Calculated properties

We ran DD-RSH-CAM on the point defect Re_Nb in zeta-diniobium pentoxide (remark: this charge state isn't settled) and found that its nearest-neighbor Re-O distance (charge state +2) is 1.70 Å, its magnitude of the Re displacement from its lattice site for defect charge +2 is 0.10 Å, its nearest-neighbor Re-O distance (charge state +1) is 1.69 Å, its magnitude of the Re displacement from its lattice site for defect charge +1 is 0.10 Å, its nearest-neighbor Re-O distance (charge state 0) is 1.77 Å and its magnitude of the Re displacement from its lattice site for defect charge 0 is 0.13 Å.
When the aqueous equilibrium [Rh(NH3)4(H2O)2]³⁺ + NH3 ⇌ [Rh(NH3)5(H2O)]³⁺ + H2O is calculated with PBE0-D3(BJ)/SMD//B3LYP-D4 with 12 explicit outer waters (remark: the same calculation in ωB97M-V/SMD missed its lab check; the method's mean absolute error on like measurements is 3.3 log units), the base-10 logarithm of the binding constant K at 25 °C is 9.2.
When a Ge dangling bond (backed by two Si and one Ge) with added F near the interface of SiO2 on relaxed Si0.5Ge0.5(001) (0.6 Å into the Si0.5Ge0.5 from interface 2) is calculated with HSE (remark: one site in one model; the site was built around H, so may be tight; a lower structure may be missing; not checked against measurements), the binding energy of F relative to a free F atom (positive if bound), charge state 0 before and after binding is 4.59 eV, the energy cost of removing the bound F as a free atom with the Fermi energy at the valence band edge E_v of Si0.5Ge0.5 is 4.59 eV, the energy cost of removing the bound F as a free atom with E_F at mid-gap of Si0.5Ge0.5 is 4.59 eV and the E_bind(F) (isolated-atom reference, exothermic positive, E_F = E_CBM of Si0.5Ge0.5) is 4.15 eV.
We ran r²SCAN on HSE06 geometries on Si on Al's site next to interstitial N in wurtzite AlN [P63mc] (charge -1, spin 1/2, about C1 symmetry, nucleus: Al with 4 N at 1.89 to 1.93 Å, 2.7 Å from the atom with the most spin) (remark: this charge is never the stable one; the isotropic part lacks core polarization) and found that its ²⁷Al Fermi contact coupling A_iso is -5.11 MHz and its ²⁷Al dipolar hyperfine coupling b (A_∥ = a_iso + 2b) is 6.11 MHz.
We ran HSE on Si on C's site near the interface of nitrided SiO2 on the polar faces of 4H-SiC (0.7 Å into the 4H-SiC from interface 1, the Si face, (0001), of 4H-SiC against nitrided SiO2, at a site bonded to 4 Si) (remark: one site in one model; its rebonding leaves an atom further out short of a bond) and found that its total spin magnetization in charge state +4 is 0.00 μ_B, its nearest-neighbour distance of the Si atom (Si–N), q = +4 is 1.705 Å and its IAO atomic charge of Si for the defect in charge state +4 is 0.92 e.
We ran DFT-LDA on wurtzite-phase Al0.67Sc0.33N in which 2.08% of the anions are replaced by carbon and 2.08% by oxygen (zero stress, one Al32Sc16CN46O SQS supercell, coherent switching path through the planar layered-hexagonal structure) (remark: not checked against measurements) and found that its ferroelectric switching barrier is 46.1 meV per formula unit, its relative energy of the reversed state (initial state = 0, dopants not redistributed) is 8.9 meV per formula unit and its P_s along c (ΔP/2) is 104.7 μC cm⁻².
We ran HSE on the Ba_Hf–Nb_Hf pair in monoclinic hafnium(IV) oxide [P2_1/c, #14] (charge -2, spin 1/2, about C1 symmetry, nucleus: O with 1 Hf at 1.99 Å, 1 Nb at 1.99 Å and 1 Ba at 2.55 Å, 1.99 Å from the atom with the most spin) and found that its oxygen-17 hyperfine interaction tensor eigenvalue closest to zero is -7.55 MHz, its principal component of A(¹⁷O) with the second-largest magnitude is 8.27 MHz, its largest-magnitude principal value of the ¹⁷O hyperfine tensor is 10.5 MHz and its core correction A_1c to the ¹⁷O Fermi-contact hyperfine coupling is 2.25 MHz.
When the band of the Hf-N stretch of N bonded to two C and Hf (mixed with the skeletal bend at N bonded to two C and Hf; the lower in wavenumber of 2 such; one mode per cell) at the reacting site after the step Al-O-H* + Hf(NMe2)4 → Al-O-Hf(NMe2)3* + HNMe2 (earlier: AlMe3 monomer binds at O-H and loses Me as CH4, then H2O replaces the grafted group's Me with OH, releasing CH4 (twice)) on α-cristobalite SiO2(101) surface with 4.9 single silanol groups per nm² (in-plane cell area of 1.6 nm²) is calculated with r²SCAN+rVV10 (remark: the product may have lower forms), the average length of the stretching bonds is 2.118 Å, the Cartesian spring constant between the bonded atoms along the internuclear axis is 12.2 eV/Å² and the relative contribution of the named vibration to the band is 39 %.